Crystal; Space group; System; Functional; Remark; Result
La3Sb; Pm-3m; neutral N interstitial, 32-atom cell; DFT-r2SCAN; -; DOS within ~0.4 eV of EF 1.119 states/eV per atom
Zr2PdCu3In2; P-4m2; neutral Pd vacancy, 32-atom cell; DFT-r2SCAN; -; "average outward displacement of the defect's nearest neighbors -0.089 Å; maximum displacement of a host atom from its unrelaxed position 0.118 Å"
SrMg2Rh intermetallic; No. 160; Mg-site Zn (Zn_Mg) (site 1 of 2), 1/16 substitution; MACE-MPA-0 (machine-learned potential); -; ΔE_sub -0.34 eV
Ga2AlBP4; No. 156; neutral antisite P on the Al sublattice (P_Al), 32-atom supercell, referenced to the pure elements; DFT-r2SCAN; doubtful; formation energy E_f 2.94 eV